DFT results

We ran HSE06 hybrid DFT on a substitutional Ni impurity in cubic C (No. 227) (defect charge +1, spin magnetic moment 1 μ_B) (remark: rough, as its spin state depends on the k-points; rough, as a distortion around the defect is nearly unstable) and found that its on-site spring constant k_min of nickel in the most compliant direction is 28.3 eV/Å², its intermediate principal on-site spring constant k_mid of nickel is 28.3 eV/Å² and its Ni self-force constant along the stiffest principal axis is 41.7 eV/Å².
We ran DFT (PBEsol) on a Ni dopant on a Si site in zinc-blende Ge0.5Si0.5 (No. 216) (ordered model, charge q = 0) (remark: rough, as its electronic state depends on the k-points; the force constants are rough; sensitive to a small gap between the defect's levels) and found that its on-site spring constant k_min of nickel in the most compliant direction is 9.1 eV/Å², its intermediate principal on-site spring constant k_mid of nickel is 9.2 eV/Å² and its Ni self-force constant along the stiffest principal axis is 14.8 eV/Å².
We ran HSE06 hybrid DFT on a Ni interstitial defect in ZB InP (zero net charge) (remark: rough, as an atom is too loosely held to be harmonic) and found that its on-site spring constant k_min of nickel in the most compliant direction is 1.7 eV/Å², its intermediate principal on-site spring constant k_mid of nickel is 1.7 eV/Å² and its Ni self-force constant along the stiffest principal axis is 2.2 eV/Å².